With r2SCAN+U, we obtain for tetragonal BO4V in I-4, No. 82 a ΔEf of -2.4 eV/atom.

With DFT (r2SCAN), we obtain for luzonite-type In0.25Ga0.75N a shear modulus of 92 GPa and a modulus of elasticity in tension of 235 GPa.

With r2SCAN+D4, we obtain for the (11-20) surface of Ga2SiS2 in R3m a specific surface energy of 1.0 J/m^2.

Calculations on triclinic Ge4HfSc2Se9 in P-1, No. 2 with r2SCAN+rVV10 yield a shear modulus of 30 GPa and a modulus of elasticity in tension of 72 GPa.

Calculations on a (10-11) slab of rhombohedral CuMnS2 in R3m, No. 160 with DFT (r2SCAN) yield a specific surface energy of 0.5 J/m^2.

With DFT (r2SCAN), we obtain for MnAg5In2 in Pmm2 a mass per unit volume of 9.42 g/cm³, a decomposition energy ΔEd (compound minus competing phases) of 9 meV per atom, a cohesive energy (E_coh) of 2.84 eV/atom and an electronic DOS g(EF) of 0.28 per eV per atom.

With DFT (r2SCAN), we obtain for a (121) slab of orthorhombic Mg3Ni4P4 in Immm, No. 71 (spin polarisation off) a specific surface energy of 0.9 J/m^2.

Calculations on a (21-31) slab of rhombohedral La3STe3 in R3c, No. 161 with r2SCAN+rVV10 yield a specific surface energy of 0.6 J/m^2.